RPBE//r²SCAN+rVV10 run on AlN(10-10) with NH2 and H coadsorbed on all surface Al and N sites, respectively (one per site), reaction N-H* + AlH3(NMe3) → N-AlH2(NMe3)* + H2 (first ligand exchange), computational cell spanning 0.93 nm^2 (remark: not checked against measurements; other bonds change too) finished: final-state energy with the by-product desorbed, referenced to the isolated reactants = -0.75 eV, pre-desorption reaction energy E_rxn (vs. separated reactants) = -0.74 eV, desorption energy of the gas-phase product = -0.01 eV
DD-r²SCAN run on rutile SnO2 (P42/mnm), Al on Sn's site, net spin 2 μB at charge +1 and 1 μB at charge 0 (remark: from an extrapolated curve; such barriers missed their lab check, and real ones can be far lower) finished: classical barrier for electron capture at charge state +1 (configuration-coordinate diagram) = 0.65 eV, Marcus activation energy for electron capture by the defect in charge state +1 = 0.56 eV, classical hole-capture energy barrier from the crossing of the configuration-coordinate curves, initial charge 0 = 0.02 eV, Marcus barrier for hole capture in charge state 0 = 0.02 eV